When an O atom (in a molecule with no bond to the surface; bonded to H and S; donating an H bond to O) of intact adsorbed MeSO3H on Si(100)-2×1 surface saturated with H–Si–Si–OH dimers, all oriented the same way within a row (0.85 nm⁻² coverage) is calculated with PBEsol ΔSCF on r2SCAN+rVV10 geometries (remark: its lab check passed, but had no case like this; the surface is metastable, as it has a lower form; at best metastable, as a reacted form is lower), the core-level O 1s binding energy (from the vacuum level of the adsorbate-free surface, calibrated to one measured line) is 538.09 eV.